Ti2Mn2Fe2GeSi (space group P-4m2) by DFT-r2SCAN => Ge 4s electron count per atom (filled states) 1.4, band center ε_4s − E_F of occupied Ge states -10.08 eV, Ge 4p electron count per atom (filled states) 3.5, band center ε_4p − E_F of occupied Ge states -4.21 eV, Si 3p electron count per atom (filled states) 3.4, band center ε_3p − E_F of occupied Si states -4.25 eV
Sc4Ni3Ru (space group P4/mmm) by DFT-r2SCAN => Sc 3d electron count per atom (filled states) 1.9, band center ε_3d − E_F of occupied Sc states -2.17 eV, Ni 3d electron count per atom (filled states) 8.9, band center ε_3d − E_F of occupied Ni states -2.06 eV, Ru 4d electron count per atom (filled states) 7.6, band center ε_4d − E_F of occupied Ru states -2.10 eV
Cs2GaAcI6 (space group C2/m) by r2SCAN+rVV10 => Ac 5f electron count per atom (filled states) 0.5, centroid of the occupied Ac 5f PDOS (E_VBM = 0) -2.23 eV, I 5p electron count per atom (filled states) 5.4, centroid of the occupied I 5p PDOS (E_VBM = 0) -1.80 eV
YScO3 (space group P63/mmc) by DFT-r2SCAN => Y 4d electron count per atom (filled states) 1.2, centroid of the occupied Y 4d PDOS (E_VBM = 0) -2.27 eV, Sc 3d electron count per atom (filled states) 1.2, centroid of the occupied Sc 3d PDOS (E_VBM = 0) -2.55 eV, O 2p electron count per atom (filled states) 5.0, centroid of the occupied O 2p PDOS (E_VBM = 0) -1.84 eV
SrPtCu2 (space group R3m) by DFT-r2SCAN => Pt 5d electron count per atom (filled states) 9.4, band center ε_5d − E_F of occupied Pt states -3.18 eV, Cu 3d electron count per atom (filled states) 9.8, band center ε_3d − E_F of occupied Cu states -2.81 eV
Y2Zr (space group I4/mmm) by DFT-r2SCAN => Y 4d electron count per atom (filled states) 2.1, band center ε_4d − E_F of occupied Y states -1.13 eV, Zr 4d electron count per atom (filled states) 3.0, band center ε_4d − E_F of occupied Zr states -1.09 eV
Ga2AtBr (space group C2/m) by r2SCAN+rVV10 => Ga 4s electron count per atom (filled states) 1.2, centroid of the occupied Ga 4s PDOS (E_VBM = 0) -6.84 eV, Ga 4p electron count per atom (filled states) 1.7, At 6p electron count per atom (filled states) 5.1, centroid of the occupied At 6p PDOS (E_VBM = 0) -2.88 eV, Br 4p electron count per atom (filled states) 5.3
alpha-zirconium tungstate by DFT-r2SCAN => Zr 4d electron count per atom (filled states) 1.6, centroid of the occupied Zr 4d PDOS (E_VBM = 0) -3.28 eV, W 5d electron count per atom (filled states) 3.1, centroid of the occupied W 5d PDOS (E_VBM = 0) -3.63 eV, O 2p electron count per atom (filled states) 4.8, centroid of the occupied O 2p PDOS (E_VBM = 0) -2.07 eV
V8Zn2C3N3 (space group P-3m1) by DFT-r2SCAN => V 3d electron count per atom (filled states) 3.7, band center ε_3d − E_F of occupied V states -2.94 eV, Zn 3d electron count per atom (filled states) 10, band center ε_3d − E_F of occupied Zn states -7.04 eV, C 2p electron count per atom (filled states) 3.3, band center ε_2p − E_F of occupied C states -4.49 eV
SrCaAuAl (space group Amm2) by DFT-r2SCAN => Au 5d electron count per atom (filled states) 9.8, band center ε_5d − E_F of occupied Au states -5.00 eV, Al 3p electron count per atom (filled states) 3.0, band center ε_3p − E_F of occupied Al states -1.82 eV
CoRh6Ga5 (space group Immm) by DFT-r2SCAN => Ga 4p electron count per atom (filled states) 2.1, band center ε_4p − E_F of occupied Ga states -4.62 eV
LiHoPtSn (space group F-43m) by DFT-r2SCAN => Sn 5p electron count per atom (filled states) 3.2, centroid of the occupied Sn 5p PDOS (E_VBM = 0) -2.94 eV
BaTiCuAs2 (space group I-4m2) by DFT-r2SCAN => Ba 5p electron count per atom (filled states) 6.0, band center ε_5p − E_F of occupied Ba states -14.59 eV, Ti 3d electron count per atom (filled states) 3.0, band center ε_3d − E_F of occupied Ti states -2.35 eV, Cu 3d electron count per atom (filled states) 9.7, band center ε_3d − E_F of occupied Cu states -3.58 eV
TlBrO4 (space group Pnma) by DFT-r2SCAN => Tl 6s electron count per atom (filled states) 2.0, centroid of the occupied Tl 6s PDOS (E_VBM = 0) -1.78 eV, Tl 6p electron count per atom (filled states) 0.4, centroid of the occupied Tl 6p PDOS (E_VBM = 0) -3.36 eV, Br 4p electron count per atom (filled states) 1.7, centroid of the occupied Br 4p PDOS (E_VBM = 0) -6.55 eV
Ta4CoAs (space group P4/mcc) by DFT-r2SCAN => Ta 5d electron count per atom (filled states) 4.1, band center ε_5d − E_F of occupied Ta states -2.44 eV, Co 3d electron count per atom (filled states) 7.8, band center ε_3d − E_F of occupied Co states -2.50 eV, As 4s electron count per atom (filled states) 1.5, band center ε_4s − E_F of occupied As states -12.86 eV
Rh8InSb2 (space group Immm) by DFT-r2SCAN => Sb 5s electron count per atom (filled states) 1.5, band center ε_5s − E_F of occupied Sb states -10.52 eV, Sb 5p electron count per atom (filled states) 3.1, band center ε_5p − E_F of occupied Sb states -4.61 eV